## IrSi (space group Pnma), (001) slab, outer planes as cut: Si/Si/Ir/Ir at depths of 0.0/0.8/1.7/2.3 Å, axes: 5.6 × 3.3 × 6.3 Å
rev-vdW-DF2 results
remark: not checked against measurements
specific surface energy (at mid-range chemical potentials): 2.5 J m-2
specific surface energy (Si-poor limit): 2.8 J m-2
specific surface energy (Si-rich limit): 2.1 J m-2

## clean TiN(100) surface, reaction [C2H6N]* + Mo(C6H6)2 → [C2H6N]Mo(C6H6)* + C6H6 at a full inhibitor layer of bis(dimethylamino)dimethylsilane (bound by SiMe2(NMe2)2 → SiC4H12N* + C2H6N*; 1.1 per nm²), less one molecule per cell,, 1.78 nm² of surface per supercell
rev-vdW-DF2//r2SCAN+rVV10 results
remark: not checked against measurements; a structure isn't fully relaxed; its electronic state is in doubt
reaction energy with the products still adsorbed, referenced to the separated reactants: -1.03 eV
E(separated products) − E(separated reactants): -0.59 eV